1. Ni2Al3 in P-3m1, V migration by the vacancy mechanism, on Ni's site, paired with a vacancy of Ni: PBEsol on r2SCAN geometries (remark: the same calculation in r2SCAN missed its lab check; an upper bound) extrinsic diffusion activation energy (fixed vacancy concentration) 1.63 eV